DFT results

- ordered Ga0.5Al0.5Sb(11-20) slab (R3m): DFT (r2SCAN) γ_surf 0.6 J m⁻²
- β-rhenium(IV) oxide(001) slab: DFT (r2SCAN) γ_surf 2.1 J m⁻²
- silver bismuth sulphide(015) slab (Pnma): r²SCAN+rVV10 γ_surf 0.5 J m⁻²
- Ba3Hf5O13(100) slab (Pmma): DFT (r2SCAN) γ_surf 1.2 J m⁻²
- La2Ru(010) slab (Pnma): DFT (r2SCAN) γ_surf 0.8 J m⁻²
- MnRu2TiV4(104) slab (P4/mmm): DFT (r2SCAN) γ_surf 2.7 J m⁻²
- C8KNb12Se8(0001) slab (P6_3/mmc): DFT (r2SCAN) γ_surf 0.2 J m⁻²
- BrN47W24(010) slab (P1): DFT (r2SCAN) (remark: may be polar) γ_surf 1.4 J m⁻²
- AlFe6Ge(100) slab (P4/mmm): DFT (r2SCAN) γ_surf 2.2 J m⁻²
- Mn3FeCo4 (P4/mmm), (102) surface: DFT (r2SCAN) γ_surf 2.5 J m⁻²
- NaO7Rh2Y2(111) slab (Cmc2_1): r²SCAN+rVV10 (remark: may be polar) γ_surf 1.6 J m⁻²
- ordered Sn0.25Ge0.75(111) slab (P-4m2): DFT (r2SCAN) γ_surf 0.9 J m⁻²
- Ag17Ca2(10-14) slab (R-3m): DFT (r2SCAN) γ_surf 0.9 J m⁻²
- CoGa2O4 (Imma), (001) surface: DFT (r2SCAN) γ_surf 1.4 J m⁻²
- CdLi2Se2(103) slab (P4_2/nmc): r²SCAN+rVV10 γ_surf 0.5 J m⁻²
- CuInMgTe3(111) slab (Cm): r²SCAN+rVV10 γ_surf 0.5 J m⁻²
- B5AsP4 (C2221), (111) surface: r²SCAN+rVV10 (remark: may be polar) γ_surf 2.4 J m⁻²
- Zn4Zr(311) slab (Fm-3m): DFT (r2SCAN) γ_surf 1.5 J m⁻²
- YHfN2 (P4/mmm), (001) surface: DFT (r2SCAN) γ_surf 1.4 J m⁻²
- Ba2Ge2O7Pb(01-1) slab (P-1): r²SCAN+rVV10 (remark: perhaps lowered by a distortion) γ_surf 0.6 J m⁻²
- PtCuBe4 (F-43m), (211) surface: DFT (r2SCAN) γ_surf 2.3 J m⁻²
- C6Cs5(010) slab (C222_1): r²SCAN+rVV10 γ_surf 0.1 J m⁻²
- BiRu4ScTi2(312) slab (I4/mmm): DFT (PBEsol) γ_surf 2.1 J m⁻²
- Ag2Al3Ba(21-30) slab (P6/mmm): DFT (r2SCAN) γ_surf 0.8 J m⁻²
- AlAuS4Zn2(10-17) slab (R-3m): DFT (r2SCAN) γ_surf 0.6 J m⁻²
- As4Ga2GeZn(110) slab (I-42m): r²SCAN+rVV10 γ_surf 0.9 J m⁻²
- KLi2VS4 (I-42m), (110) surface: DFT (r2SCAN) γ_surf 0.3 J m⁻²
- Mg2O3Zn(001) slab (I4/mmm): DFT (r2SCAN) γ_surf 1.0 J m⁻²
- BaGeSr(011) slab (Pnma): DFT (r2SCAN) γ_surf 0.6 J m⁻²
- Au14GdNaSe16(10-1) slab (C2/m): r²SCAN+rVV10 γ_surf 0.6 J m⁻²
- magnesium nitride chloride(0001) slab (R-3m): DFT (r2SCAN) (remark: may be polar) γ_surf 1.6 J m⁻²
- GeIr4Te7(21-31) slab (R3): DFT (r2SCAN) γ_surf 0.7 J m⁻²